Simulation summary

cubic PtRhTiSc (F-43m)
functional: r2SCAN meta-GGA
mean Bader basin volume (Sc): 9.6 Å³
mean Bader basin volume (Ti): 10.1 Å³
mean Bader basin volume (Rh): 21.1 Å³
mean Bader basin volume (Pt): 24.0 Å³

tetragonal Mo$_3$Nb$_5$ (P4/mmm)
functional: r2SCAN meta-GGA
mean Bader basin volume (Nb): 16.1 Å³
mean Bader basin volume (Mo): 18.5 Å³

monoclinic C$_{10}$H$_{15}$N$_3$O$_2$ (P2/c)
functional: r2SCAN+rVV10
mean Bader basin volume (C): 9.1 Å³
mean Bader basin volume (H): 5.9 Å³
mean Bader basin volume (O): 16.4 Å³
mean Bader basin volume (N): 11.5 Å³

monoclinic NbUBa$_2$O$_6$ (C2/m)
functional: r2SCAN+U
mean Bader basin volume (Ba): 23.3 Å³
mean Bader basin volume (U): 16.5 Å³
mean Bader basin volume (Nb): 9.9 Å³
mean Bader basin volume (O): 13.9 Å³

rhombohedral AlZn$_2$Pd$_4$Ca (R-3m)
functional: r2SCAN meta-GGA
mean Bader basin volume (Ca): 13.4 Å³
mean Bader basin volume (Pd): 21.2 Å³
mean Bader basin volume (Zn): 13.8 Å³
mean Bader basin volume (Al): 6.2 Å³

tetragonal Hf$_3$Ra$_4$S$_{10}$ (I4/mmm)
functional: r2SCAN+rVV10
mean Bader basin volume (Ra): 30.6 Å³
mean Bader basin volume (Hf): 11.9 Å³
mean Bader basin volume (S): 29.1 Å³

rhombohedral Mn$_2$Fe$_3$VP$_6$O$_{24}$ (R3)
functional: r2SCAN+U
mean Bader basin volume (Mn): 11.4 Å³
mean Bader basin volume (Fe): 7.5 Å³
mean Bader basin volume (V): 6.3 Å³
mean Bader basin volume (P): 2.8 Å³
mean Bader basin volume (O): 15.3 Å³

monoclinic RhSrSi$_2$ (P2$_1$/m)
functional: r2SCAN meta-GGA
mean Bader basin volume (Sr): 17.7 Å³
mean Bader basin volume (Rh): 21.5 Å³
mean Bader basin volume (Si): 19.0 Å³

orthorhombic BaAgTl$_2$Br$_5$ (Cmc2$_1$)
functional: r2SCAN+rVV10
mean Bader basin volume (Tl): 30.8 Å³
mean Bader basin volume (Ag): 22.2 Å³
mean Bader basin volume (Ba): 26.7 Å³
mean Bader basin volume (Br): 35.3 Å³

GdAu3Al7 (R-3c)
functional: r2SCAN meta-GGA
mean Bader basin volume (Gd): 17.7 Å³
mean Bader basin volume (Au): 35.8 Å³
mean Bader basin volume (Al): 10.3 Å³

MgHfF6 (Fm-3m)
functional: r2SCAN meta-GGA
mean Bader basin volume (Mg): 4.5 Å³
mean Bader basin volume (Hf): 9.7 Å³
mean Bader basin volume (F): 16.6 Å³

tetragonal Ga$_2$Mo$_2$Hf (P4/mbm)
functional: r2SCAN meta-GGA
mean Bader basin volume (Hf): 14.5 Å³
mean Bader basin volume (Mo): 18.2 Å³
mean Bader basin volume (Ga): 15.0 Å³

monoclinic U$_2$AgRb$_2$S$_6$ (C2/m)
functional: r2SCAN+rVV10
mean Bader basin volume (Rb): 28.1 Å³
mean Bader basin volume (Ag): 20.6 Å³
mean Bader basin volume (U): 18.8 Å³
mean Bader basin volume (S): 31.3 Å³

tetragonal Ru$_4$ThB$_4$ (I4$_1$/acd)
functional: r2SCAN meta-GGA
mean Bader basin volume (Th): 18.2 Å³
mean Bader basin volume (Ru): 14.4 Å³
mean Bader basin volume (B): 7.9 Å³

monoclinic Sc$_6$As$_2$PSe$_3$ (C2/m)
functional: r2SCAN meta-GGA
mean Bader basin volume (Sc): 11.2 Å³
mean Bader basin volume (As): 29.5 Å³
mean Bader basin volume (P): 27.9 Å³
mean Bader basin volume (Se): 29.6 Å³

orthorhombic Pd$_6$La$_2$Si (Immm)
functional: r2SCAN meta-GGA
mean Bader basin volume (La): 19.8 Å³
mean Bader basin volume (Pd): 19.7 Å³
mean Bader basin volume (Si): 11.6 Å³

orthorhombic Na$_2$RbB$_6$O$_{10}$Br (Pnma)
functional: r2SCAN meta-GGA
mean Bader basin volume (Rb): 28.1 Å³
mean Bader basin volume (Na): 9.4 Å³
mean Bader basin volume (B): 1.4 Å³
mean Bader basin volume (O): 15.5 Å³
mean Bader basin volume (Br): 45.9 Å³

monoclinic HgLiCsCl$_4$ (P2$_1$/m)
functional: r2SCAN+rVV10
mean Bader basin volume (Cs): 36.5 Å³
mean Bader basin volume (Li): 3.8 Å³
mean Bader basin volume (Hg): 23.5 Å³
mean Bader basin volume (Cl): 33.0 Å³

AgCdInF6 (P42nm)
functional: r2SCAN meta-GGA
mean Bader basin volume (Ag): 20.0 Å³
mean Bader basin volume (Cd): 14.8 Å³
mean Bader basin volume (In): 11.4 Å³
mean Bader basin volume (F): 15.6 Å³

rhombohedral CoMn$_3$W$_2$ (R-3m)
functional: r2SCAN meta-GGA
mean Bader basin volume (W): 16.2 Å³
mean Bader basin volume (Mn): 10.8 Å³
mean Bader basin volume (Co): 11.8 Å³

orthorhombic NbURbO$_6$ (Imma)
functional: r2SCAN meta-GGA
mean Bader basin volume (Rb): 31.4 Å³
mean Bader basin volume (U): 14.2 Å³
mean Bader basin volume (Nb): 8.9 Å³
mean Bader basin volume (O): 16.6 Å³

monoclinic Ni$_3$Mo$_2$O$_{11}$Te (C2/m)
functional: r2SCAN+U
mean Bader basin volume (Ni): 8.7 Å³
mean Bader basin volume (Mo): 9.1 Å³
mean Bader basin volume (Te): 18.9 Å³
mean Bader basin volume (O): 13.0 Å³

tetragonal AlMn$_6$Si (P4/mmm)
functional: r2SCAN meta-GGA
mean Bader basin volume (Mn): 12.7 Å³
mean Bader basin volume (Al): 10.0 Å³
mean Bader basin volume (Si): 15.2 Å³

AgTiTeO6 (C2/c)
functional: r2SCAN meta-GGA
mean Bader basin volume (Ag): 16.0 Å³
mean Bader basin volume (Ti): 7.0 Å³
mean Bader basin volume (Te): 8.5 Å³
mean Bader basin volume (O): 13.4 Å³

La2Pd5Au5 (Pmmm)
functional: r2SCAN meta-GGA
mean Bader basin volume (La): 21.8 Å³
mean Bader basin volume (Pd): 17.7 Å³
mean Bader basin volume (Au): 20.7 Å³

MgIn4Bi2 (Cmmm)
functional: r2SCAN+rVV10
mean Bader basin volume (Mg): 8.2 Å³
mean Bader basin volume (In): 27.5 Å³
mean Bader basin volume (Bi): 38.9 Å³

orthorhombic CH$_4$CsN$_3$ (Pnma)
functional: r2SCAN+rVV10
mean Bader basin volume (Cs): 33.0 Å³
mean Bader basin volume (C): 4.5 Å³
mean Bader basin volume (N): 15.9 Å³
mean Bader basin volume (H): 3.2 Å³

triclinic C$_{13}$H$_{12}$Br$_2$N$_4$OZn (P-1)
functional: r2SCAN+rVV10
mean Bader basin volume (Zn): 11.8 Å³
mean Bader basin volume (C): 9.5 Å³
mean Bader basin volume (O): 17.9 Å³
mean Bader basin volume (N): 13.1 Å³
mean Bader basin volume (H): 5.8 Å³
mean Bader basin volume (Br): 41.5 Å³

tetragonal CoNiGeO$_4$ (P4$_1$22)
functional: r2SCAN+U
mean Bader basin volume (Ni): 8.7 Å³
mean Bader basin volume (Co): 11.2 Å³
mean Bader basin volume (Ge): 6.1 Å³
mean Bader basin volume (O): 11.5 Å³

cubic Dy$_3$Se$_4$ (I-43d)
functional: r2SCAN meta-GGA
mean Bader basin volume (Dy): 16.4 Å³
mean Bader basin volume (Se): 28.2 Å³

Ba2V2TeO10 (Pbca)
functional: r2SCAN meta-GGA
mean Bader basin volume (Ba): 24.2 Å³
mean Bader basin volume (V): 6.5 Å³
mean Bader basin volume (Te): 8.5 Å³
mean Bader basin volume (O): 14.1 Å³

Ca2Au3 (Cmcm)
functional: r2SCAN meta-GGA
mean Bader basin volume (Ca): 14.2 Å³
mean Bader basin volume (Au): 30.5 Å³